DFT results

LDA run on MgRu2Al3, thin film exposing the (110) face, slab thickness of about 9 Å, indexed in the ordered cell, Al atoms nearest the surface replaced with In finished: work function = 4.52 eV
HSE06 run on (11-20)-oriented La3N2S surface (space group P-3m1, no. 164), d_slab = 3.8 Å finished: work function = 2.52 eV
PBEsol run on Ca, (0001) film, about 13 Å thick finished: work function = 3.10 eV
vdW-DF3-opt1 run on (10-10)-oriented La3FeAl3Si2 surface (space group P-62m, no. 189), d_slab = 18.3 Å finished: work function = 3.08 eV
r2SCAN run on Mn2FeSn (space group F-43m), (110) surface, 4.2 Å film finished: work function = 4.19 eV
PBEsol run on La5AgZn4, (110) film, about 8 Å thick, with Cu for the outermost Ag finished: work function = 3.14 eV
BEEF-vdW run on Ir2AuSi2 (space group I4/mmm), (101) surface, 6.9 Å film finished: work function = 4.71 eV
PBEsol run on (11-20)-oriented FeCo4Ni surface (space group P3m1, no. 156), d_slab = 7.4 Å finished: work function = 4.42 eV
HSE06 run on LaNiCuGa (space group R3m), (11-20) surface, 8.4 Å film finished: work function = 3.56 eV
vdW-DF-cx run on (100)-oriented ZrTaC2 surface (space group P4/nmm, no. 129), d_slab = 9.6 Å finished: work function = 3.29 eV
LDA run on Pd2Te2SeS (space group P3m1, no. 156), 2D form, layer count 1 (remark: doubtful) finished: work function = 5.92 eV
LDA run on BaPt2Zn4, thin film exposing the (100) face, with a thickness of about 8 Å, orientation given in the ordered crystal's own axes finished: work function = 3.60 eV
PBEsol run on CaRhSn2, (001) film, about 15 Å thick, with Pb for the outermost Sn finished: work function = 3.81 eV
vdW-DF3-opt2 run on (110)-oriented Hf2NbGe surface (space group P4/mmm, no. 123), d_slab = 4.9 Å finished: work function = 4.59 eV
PBEsol run on (101)-oriented Ir3Ge surface (space group I4/mcm, no. 140), d_slab = 8.8 Å finished: work function = 5.08 eV
BLYP run on (110)-oriented ScZrZn2 surface (space group P4/mmm, no. 123), d_slab = 6.9 Å finished: work function = 2.60 eV
r²SCAN+D3(BJ)-ATM run on (010)-oriented Y2ZnSn surface (space group P2_1/m, no. 11), d_slab = 8.4 Å finished: work function = 3.25 eV
HSE06 run on (001)-oriented Sr3Pt4Ge2 surface (space group C2/m, no. 12), d_slab = 8.5 Å finished: work function = 3.64 eV
r²SCAN+rVV10 run on (100)-oriented Nb2Co2In surface (space group P4/mbm, no. 127), d_slab = 10.5 Å finished: work function = 4.22 eV
rev-vdW-DF2 run on In2TeS, neutral indium vacancy defect (next to 1 In and 3 S) in a sheet, supercell of 36 atoms (remark: doubtful) finished: work function = 5.77 eV
LDA run on (100)-oriented Ca2Ir2Ga surface (space group Immm, no. 71), d_slab = 4.0 Å finished: work function = 3.63 eV
LDA run on MgNi2Si2, thin film exposing the (100) face, slab thickness of about 11 Å, indexed in the ordered cell, Mg atoms nearest the surface replaced with In finished: work function = 4.95 eV
TASK run on (110)-oriented NbPt2 surface (space group I4/mmm, no. 139), d_slab = 7.2 Å finished: work function = 4.39 eV
vdW-DF-C09 run on PdSnSe4, copper-for-palladium substitution in a sheet, 1 in every 6 substituted (remark: doubtful) finished: work function = 5.71 eV
HISS run on (110)-oriented Pd2AuBi surface (space group Fm-3m, no. 225), d_slab = 9.3 Å finished: work function = 4.75 eV
r2SCAN run on (010)-oriented Zr3NbN3 surface (space group Cmcm, no. 63), d_slab = 9.0 Å finished: work function = 2.53 eV
optB86b-vdW run on (101)-oriented Cr2Rh3Zn surface (space group P4/mmm, no. 123), d_slab = 11.3 Å (remark: doubtful) finished: work function = 4.56 eV
PBEsol run on (11-20)-oriented Zr2GaN surface (space group R3m, no. 160), d_slab = 6.4 Å finished: work function = 3.06 eV
HISS+SOC run on (100)-oriented Co2ZrGe2 surface (space group I4/mmm, no. 139), d_slab = 7.5 Å (remark: doubtful: the cells may be in different spin or electronic states, so their differences needn't come from the stated change) finished: work function = 4.53 eV
HSE06 run on (010)-oriented Ta5Sn surface (space group Cmmm, no. 65), d_slab = 13.7 Å finished: work function = 5.02 eV
PBEsol run on (10-10)-oriented Mg2In7 surface (space group P-31m, no. 162), d_slab = 10.3 Å finished: work function = 3.71 eV
r2SCAN run on (110)-oriented Sc2FePt surface (space group P4/mmm, no. 123), d_slab = 9.0 Å finished: work function = 3.55 eV